## peroxide defect (q = +2) formed by hole self-trapping in amorphous Ga-Zn oxide with Ga:Zn = 2:1, on atoms within a few Å of an O site at the top of the valence band, originally bonded to Zn at 1.81 Å, Zn at 1.84 Å, Zn at 1.91 Å, Fermi level at the conduction band minimum, against the perfect film
HSE06 hybrid DFT results
remark: a learned potential made the glass; not checked against measurements, and a related check on crystals missed; one site in one model
E^f (q = +2): 4.48 eV

## Mo((CH3)3CNH)((CH3)3CN)(NH3) adsorbed on Mo/N-terminated β-Mo2N(001)
optB88-vdW//rev-vdW-DF2 results
remark: the same calculation in rev-vdW-DF2 missed its lab check; the program warned about an electronic state
E_f (vs. Mo(s), CH4(g), NH3(g), H2(g)): 2.07 eV

## interstitial H near the interface of Al2O3 on 4H-SiC(0001), 5.2 Å into the 4H-SiC from interface 1, the Si face, (0001), of 4H-SiC against Al2O3, bonded to 1 C + 1 Si at charge +1, bonded to 4 Si at charge -1, Fermi level at the VBM of 4H-SiC, against H2 molecules
r2SCAN meta-GGA results
remark: one site in one model; not checked against measurements
defect formation energy E_f for q = +1: 1.03 eV
defect formation energy E_f for q = 0: 3.03 eV
defect formation energy E_f for q = -1: 3.79 eV

## adsorbed AlCp(CH3CH(CH2)CH3)2 on the Al–Ir-terminated (110) surface of IrAl
RPBE//rev-vdW-DF2 results
remark: the same calculation in rev-vdW-DF2 missed its lab check
energy of formation from gaseous Al(CH3CH(CH2)CH3)2Cp: -0.76 eV
reaction energy of formation from solid aluminum, gaseous CH4 and gaseous H2: 12.10 eV